Calculated properties

clean (-111) surface of monoclinic ZrO2, ordered monolayer of the carboxylic acid C12H24O2 (R-COOH → RCOO* + H*, R = undecyl, H* on a surface anion), 4.51 molecules per square nanometre, with 2 in the computational cell
functional: rev-vdW-DF2
remark: this kind of calculation missed its lab check; such tilts were far too large
average tilt of the tails away from the perpendicular to the surface: 42 degrees

bare wurtzite ZnO(10-10), ordered monolayer of the phosphonic acid C11H25O4P (R-PO(OH)2 → RPO3H* + H*, R = 11-hydroxyundecyl, H* on a surface anion), 2.39 molecules per nm², 2 per cell
functional: rev-vdW-DF2
remark: this kind of calculation missed its lab check; such tilts were far too large; protons moved, so the layer isn't quite the equation's product
average tilt of the tails away from the perpendicular to the surface: 64 degrees

clean alpha-Al2O3 (1-102), ordered monolayer of the alcohol C12H26O (R-OH → RO* + H*, R = dodecyl, H* on a surface anion), 2.74 molecules per square nanometre, with 2 in the computational cell
functional: rev-vdW-DF2
remark: this kind of calculation missed its lab check; such tilts were far too large
average tilt of the tails away from the perpendicular to the surface: 61.5 degrees

unmodified TiN (100) surface, ordered monolayer of the alcohol C10H5F17O (R-OH → RO* + ½ H2, R = 1H,1H,2H,2H-perfluorodecyl), 3.2 molecules per square nanometre, with 2 in the computational cell
functional: rev-vdW-DF2
remark: this kind of calculation missed its lab check; such tilts were far too large
average tilt of the tails away from the perpendicular to the surface: 33 degrees

bare Ta(110), ordered monolayer of the thiol C6HF5S (R-SH → RS* + ½ H2, R = pentafluorophenyl), 4.35 molecules per nm², 2 per cell
functional: rev-vdW-DF2
remark: this kind of calculation missed its lab check; such tilts were far too large
average tilt of the tails away from the perpendicular to the surface: 1 degrees

bare RuAl(110), ordered monolayer of the phosphonic acid C6H7O3P (R-PO(OH)2 → RPO3H* + ½ H2, R = phenyl), 3.99 molecules per nm², 2 per cell
functional: rev-vdW-DF2
remark: this kind of calculation missed its lab check; r2SCAN+rVV10's magnetism here may be an artefact; such tilts were far too large
average tilt of the tails away from the perpendicular to the surface: 27.5 degrees